At the MACE-MPA-0 (machine-learned potential) level, Ba2HgMoO6 (space group Fm-3m) shows a bulk modulus of 104 GPa.
At the r²SCAN level, W3VN4 (space group Fmm2) shows a density of 13.87 g/cm³, a mean distance to the nearest neighbour of 2.140 Å, a lattice constant a of 5.681 Å, a lattice constant b of 11.28 Å, a lattice constant c of 9.845 Å and a mean distance from the V site to its 6 nearest neighbours of 2.152 Å.
At the GGA-PBEsol level, Cd5HgSSe5 (space group R3) shows a volume of 27.7 Å³/atom.
At the HSE06+D3 level, ordered ZrS0.2Se1.8 (space group P3m1) (-3% biaxial strain in the (0001) plane, other dimensions held) shows a mean distance to the nearest neighbour of 2.642 Å, a shortest distance from Zr to its first shell of neighbours of 2.540 Å and a longest distance from Zr to its first shell of neighbours of 2.670 Å.
At the r²SCAN level, Mg3Y4Co2 (space group P2/m) (-1.5% uniaxial strain along [100]) shows a lattice constant a of 7.416 Å, a lattice constant b of 3.707 Å, a lattice constant c of 8.280 Å, a density of 4.231 g/cm³, a mean distance to the nearest neighbour of 2.750 Å and a shortest distance from Y to its first shell of neighbours of 2.685 Å.
At the PET-OMat-S (machine-learned potential) level, Ti2Fe2RhCuAl2 (space group P-4m2) shows a lowest optical phonon at the zone centre (negative if imaginary) of 129.4 cm⁻¹.
According to rev-vdW-DF2, Cd2SnCuSe4 (space group Imm2) has a density of states within about 0.2 eV of the Fermi level of 0.337 states/eV per atom.
At the MACE-MPA-0 (machine-learned potential) level, Ti2Co3Ag2 (space group R3m) shows a volume of 14.6 Å³/atom.
At the EAM (force field) level, FeCo3Pt3 (space group Cm) shows a lowest optical phonon at the zone centre (negative if imaginary) of 64.96 cm⁻¹.
According to HSE12, Ba2SrY3Ag3Sn3 (space group Imm2) has a density of states within about 0.4 eV of the Fermi level of 0.414 states/eV per atom.
According to PET-OMat-S+D3(BJ) (machine-learned potential), In4Te2SeS (space group R3m) (+1.5% biaxial strain in the (0001) plane) has an energy relative to the unstrained cell of 2.644 meV/atom and a mean in-plane stress, positive in tension of 0.898 GPa.
According to HISS, V3Co4Ge2Si2 (space group Immm) has a density of states within about 0.4 eV of the Fermi level of 0.365 states/eV per atom.
According to optB86b-vdW, NpGa3 (space group P4/mmm) (+0.75% uniaxial strain along [110]) (remark: not the ground state) has a calculated band gap of 0.00 eV.
At the rev-vdW-DF2 level, AuS2Br (space group C2221) (remark: without LO-TO splitting) shows a top optical phonon of 603 cm-1.
According to PET-OMat-S+D3(BJ) (machine-learned potential), delafossite CuInO2 (+1.12% shear strain between [0001] and [11-20]) has an energy relative to the unstrained cell of 0.100 meV/atom and a shear stress of 0.221 GPa.
At the r2SCAN+D3(BJ) level, Ta3ReS6Se2 (space group Imm2) (+1.5% biaxial strain in the (010) plane) shows a density of states within about 0.4 eV of the Fermi level of 0.357 states/eV per atom, an energy relative to the unstrained cell of 6.948 meV/atom and a mean in-plane stress, positive in tension of 3.734 GPa.